Computed values

* NaMn2AsTe in P4mm: r2SCAN meta-GGA magnetic moment per atom 0.00 Bohr magnetons per atom
* RaCuScSe2S in Cmcm: HSE06 hybrid DFT magnetic moment per atom 0.00 Bohr magnetons per atom
* LiTbNiSb₂ in P4/nmm, No. 129: r2SCAN meta-GGA (remark: 4f moments left out) magnetic moment per atom 0.00 Bohr magnetons per atom
* Li₂NiH₇ in Fm-3m, No. 225: r2SCAN meta-GGA magnetic moment per atom 0.00 Bohr magnetons per atom
* Mn₃CuAl₄ in I4/mmm, No. 139: r2SCAN meta-GGA (remark: the magnetic order is undecided) magnetic moment per atom 0.00 Bohr magnetons per atom
* KNaAu₂S₄ in P4/m, No. 83: r2SCAN meta-GGA magnetic moment per atom 0.00 Bohr magnetons per atom
* EuSb₂O₄Cl in P4/mmm, No. 123: r2SCAN meta-GGA magnetic moment per atom 0.00 Bohr magnetons per atom
* CsPbLuF₆ in I4mm, No. 107: DFT (PBE) magnetic moment per atom 0.00 Bohr magnetons per atom
* HfMn₆Be₆ in C2/m, No. 12: r2SCAN meta-GGA magnetic moment per atom 0.00 Bohr magnetons per atom
* Li₂MgZnAs₂ in P-4m2, No. 115: r2SCAN meta-GGA magnetic moment per atom 0.00 Bohr magnetons per atom
* Rb3Mn2As2F in I4/mmm: DFT (PBE) magnetic moment per atom 0.00 Bohr magnetons per atom
* MnSiB in Pmn2₁, No. 31: DFT (PBE) magnetic moment per atom 0.00 Bohr magnetons per atom